Simulation summary

| crystal | symmetry | system | theory | remark | result |
|---|---|---|---|---|---|
| gaseous Fe(NO) | - | name: nitrosyliron | r2SCAN-D4//ωB97X-D3(BJ) | the doublet is spin-contaminated, so the true gap may differ much; a ground state's spin is unsure | electronic spin-state splitting E_doublet − E_quartet 0.07 eV |
| HCOOH* → COOH* + H* on Mo(110) precovered with 8.9 Cl/nm² | - | surface cell area 1.12 nm² | harmonic transition-state theory on optB88-vdW//rev-vdW-DF2 | the same calculation in rev-vdW-DF2 missed its lab check on clean surfaces' barriers; the layer rearranges into a higher form than its reference, and a lower one may exist | decadic logarithm of the forward rate coefficient in s⁻¹ at 200 °C -2.9; decadic logarithm of the forward rate coefficient in s⁻¹ at 300 °C -0.7; decadic logarithm of the forward rate coefficient in s⁻¹ at 400 °C 0.9; log10 of the reverse reaction rate per site in s⁻¹ at unit coverages and 300 °C 4.4; log10 of the reactive sticking coefficient at 300 °C, neglecting site blocking by the layer -13.3 |
| amorphous Ga2O3 (a-Ga2O3) | - | Ga atom (bonded to 4 O; to 5 O without the defect; 3.61 Å from the defect) at an O vacancy holding one H (charge -1; as H on metal; the missing O was bonded to 3 Ga; nearest metals Ga at 1.1 Å, Ga at 1.6 Å, Ga at 2.5 Å, Ga at 3.1 Å and Ga at 3.4 Å) | r²SCAN | not checked against measurements; a learned potential made the glass; metals trap two of the electrons, and in HSE06 such forms are almost never as stable as charge +1; without the cell's charged background, about 0.2 eV higher per unit of positive charge; with the core hole its sign may differ | ΔE_B(Ga 1s, initial state) with respect to the pristine-film Ga average -0.10 eV; initial-state gallium 1s core-electron binding energy minus that of the same atom without the defect 0.00 eV |
| Si(001)-(2×1)-H surface with the in-plane lattice strained −1.5% from its unstrained value | - | reaction H* + H* → H2(g) (recombinative desorption) at the two atoms of one dimer (Si-H and Si-H), 2.29 nm² surface cell | HSE06-D3(BJ)//r2SCAN+rVV10 | r2SCAN+rVV10 missed its lab check on barriers | energy barrier 2.65 eV; activation energy of the reverse reaction starting from the adsorbed products 0.53 eV |
| indium gallium zinc oxide (InGaZnO4) | P2/m | point defect V_{O}, ordered rows of gallium and zinc, defect charge 0, at the oxygen position 1.88 to 2.15 Å from 2 Ga and 1.97 Å from 2 Zn | r²SCAN | the vacancy's electrons may be shared out unevenly | Q_Ga (Bader, single atom at r = 1.6 Å from the defect centre) 1.30 e; Zn Bader charge (mean of 2 atoms, 1.7 Å from defect centre) 1.02 e; Q_Ga (Bader, single atom at r = 2.4 Å from the defect centre) 1.87 e; Q_O (Bader, single atom at r = 2.5 Å from the defect centre) -1.30 e; O Bader charge (mean of 2 atoms, 2.6 Å from defect centre) -1.30 e; Q_O (Bader, single atom at r = 2.9 Å from the defect centre) -1.29 e |
| Ca+Ta co-substituted GaN in the zinc blende structure (cation site fractions: Ca 33.3%, Ta 16.7%) | - | stress-free, Ga24Ca16Ta8N48 SQS supercell, one configuration | LDA | not checked against measurements | energy above the wurtzite phase 57.7 meV per formula unit |
| F diffusion along the Σ3 (111)[1-10] symmetric tilt grain boundary in bcc W | - | - | r²SCAN | this method missed its lab check | Q = E_f + E_m along [1-10] (E_f = 0 if no defect must form) 0.55 eV; Q = E_f + E_m along [11-2] (E_f = 0 if no defect must form) 0.55 eV; activation energy in the easiest direction minus the bulk value -0.41 eV; Q_gb − Q_v + E_seg (minimum over directions, E_seg < 0 for segregation) -3.46 eV |
| the reaction AlClI* → AlCl* + I* on Al/Sc-terminated Al3Sc(111) | - | - | harmonic transition-state theory on optB88-vdW//rev-vdW-DF2 | the same calculation in rev-vdW-DF2 missed its lab check on barriers | decadic logarithm of the forward rate coefficient in s⁻¹ at 200 °C 12.0; decadic logarithm of the forward rate coefficient in s⁻¹ at 300 °C 12.1; decadic logarithm of the forward rate coefficient in s⁻¹ at 400 °C 12.2; log10 of the reverse reaction rate per site in s⁻¹ at unit coverages and 300 °C 10.3 |
| amorphous Si3N4 with 4.3 NH2 and 4.3 NH per nm² versus amorphous SiO2 with 4.1 OH per nm² | - | initial uptake of MoCl5 after the inhibitor trimethoxy(propyl)silane (100 Pa; a layer with a one-molecule gap in each cell wherever it stays), precursor at 10 Pa | transition-state theory on rev-vdW-DF2//r2SCAN+rVV10 (no better than guessing on published processes) | this method missed its lab check on sticking probabilities; first steps on ideal surfaces, not a film's selectivity; one patch of a glass that a learned potential made; the limits are for a further step that takes 1 s or no time; the slab has a lower form; this approach missed its lab check on selectivity; uptake on Si3N4 may be too high; uptake on SiO2 may be too low | lower-bound estimate of the decadic logarithm of the uptake-rate ratio of Si3N4 to SiO2 at 550 °C 1.5; log10(r_Si3N4/r_SiO2) upper bound (550 °C) 2.5 |
| amorphous Si3N4 film surface with NH2 and NH site densities of 4.3 and 4.3 nm⁻², respectively | - | reaction RuO4 → RuO4* (in which the surface's Si-N bond parts) at a full inhibitor layer of trichloro(propyl)silane (bound by Si(nPr)Cl3 + H* → SiC3H7Cl2* + HCl; 2.6 per nm²), lateral cell area 1.16 nm², under 10 Pa of gas | transition-state theory on rev-vdW-DF2//r2SCAN+rVV10 | not checked against measurements; from a constrained structure, not a true saddle; its edge-sharing tetrahedra may be unusually reactive; its electronic state is in doubt; one patch of a glass that a learned potential made; the final products' energy is unknown; the slab has a lower form; with estimated vibrations | log10 of the site-normalized net reaction rate in s⁻¹ at 150 °C, with competing channels neglected -44.8; log10 of the site-normalized net reaction rate in s⁻¹ at 250 °C, with competing channels neglected -36.1; log10 of the site-normalized net reaction rate in s⁻¹ at 350 °C, with competing channels neglected -30.1 |
| gas-phase dissociative electron attachment e⁻ + SeCl(NMe2) → Se(NMe2) + Cl⁻ | - | - | CCSD(T)//ωB97X-D3(BJ) | not checked against measurements | thermodynamic threshold (T = 0 K) -0.97 eV |
| nitrogen ingress at the Ni/Si-terminated (111) face of NiSi | - | axes b < a < c, the most weakly bound atom of an adsorbed layer of 5.2 N atoms/nm² (4 per cell), with the others left on the surface, from its most stable site up to 2.15 Å deep to that 2.15 to 4.3 Å deep | rev-vdW-DF2 | not checked against measurements; the layer reconstructs the surface, and other reconstructions may be lower | overall barrier height excluding zero-point energy 1.38 eV; shift in activation energy due to zero-point vibrations -0.04 eV; attempt frequency at 300 °C 9.3e+12 s⁻¹ |
| bare cobalt(0001) | - | MoO2Cl2 adsorbed on a full inhibitor layer of butanethiol (bound by BuSH → C4H9S* + ½ H2; 6.1 per nm²), less one molecule per cell,, 1.47 nm² supercell | r2SCAN+rVV10 | not checked against measurements | energy change on adsorption of the intact molecule (negative if bound) -2.11 eV |
| gaseous RuF2(CO)4⁺ | - | doublet, cation of: tetracarbonyldifluororuthenium | ωB97X-D3(BJ) | - | maximum bond angle θ(C-Ru-F) 176 degrees; θ(F–Ru–F) 99 degrees |
| SiCl3F adsorbate on the Si termination of hexagonal MoSi2(10-11) | - | - | optB88-vdW//rev-vdW-DF2 | the same calculation in rev-vdW-DF2 missed its lab check | E_ads (negative if bound) -0.52 eV; formation energy relative to HF(g), SiH4(g), HCl(g) and H2(g) -4.28 eV |
| bare ruthenium(0001) | - | reaction C5HF6O2* + H2O → Hhfac + OH* at a full inhibitor layer of hexafluoroacetylacetone (enol) (bound by Hhfac → C5HO2F6* + ½ H2; 2.5 per nm²), 1.57 nm² supercell | r2SCAN+rVV10 | this method missed its lab check on layers' densities and losses | saddle-point energy relative to the isolated reactants -0.19 eV; reaction energy to the adsorbed products, relative to the separated reactants -0.20 eV; net reaction energy with reactants and products at infinite separation 1.59 eV; by-product desorption energy 1.78 eV |